DFT results

Compound	Symmetry	Method	Result
ZrMnCoSi2	I-4m2	r²SCAN	mean Bader basin volume (Zr) 14.1 Å³; mean Bader basin volume (Mn) 11.6 Å³; mean Bader basin volume (Co) 13.2 Å³; mean Bader basin volume (Si) 16.5 Å³
CrFe₈	I4/mmm	r²SCAN	mean Bader basin volume (Cr) 11.1 Å³; mean Bader basin volume (Fe) 11.8 Å³
La3RhO7	Cmcm	r²SCAN	mean Bader basin volume (La) 18.0 Å³; mean Bader basin volume (Rh) 10.4 Å³; mean Bader basin volume (O) 13.4 Å³
TaNb₁₄Mo	P4/mmm	r²SCAN	mean Bader basin volume (Ta) 19.4 Å³; mean Bader basin volume (Nb) 17.6 Å³; mean Bader basin volume (Mo) 19.6 Å³